Sr3As2 (space group P-3m1), (0001) surface, 13.5 Å film by WC => conduction band minimum below the vacuum level 1.19 eV
BaAg2HfSe4 (space group I222), (100) surface, 10.0 Å film by LDA => conduction band minimum below the vacuum level 5.20 eV
Fr$_2$TaOCl$_5$ (space group I4mm, No. 107), (100) face, 10.6-Å-thick slab by r2SCAN+D3(BJ)-ATM => conduction band minimum below the vacuum level 3.90 eV
CsRbY$_2$Se$_4$ (space group P$\bar{6}$m2, No. 187), (11$\bar{2}$0) face, 4.2-Å-thick slab by PBEsol => conduction band minimum below the vacuum level 2.51 eV
CsCNSe (space group Pnma), (100) surface, 8.1 Å film by PBEsol => conduction band minimum below the vacuum level 1.53 eV
CaMgF$_4$, slab cut parallel to the (001) plane, thickness: approx. 8 Å, indexing: ordered cell, substitution: Cl for outermost F by HSEsol => conduction band minimum below the vacuum level 1.85 eV
CdZn$_3$S$_2$Te$_2$ (space group P3m1, No. 156), (11$\bar{2}$0) face, 6.2-Å-thick slab by LDA => conduction band minimum below the vacuum level 4.07 eV
Zr$_2$TiSn$_2$Se$_{10}$ (space group C2/m, No. 12), 2D sheet, 2-layer by LDA => conduction band minimum below the vacuum level 5.71 eV